Task: estimate the RPBE//rev-vdW-DF2 result for SiH3SiHSiH3* → SiH3SiH* + SiH3* on Si-terminated RhSi(011) (MnP type, lattice parameters b < a < c) (remark: an adsorbate has partly split).
Answer: activation barrier from the adsorbed reactant 0.40 eV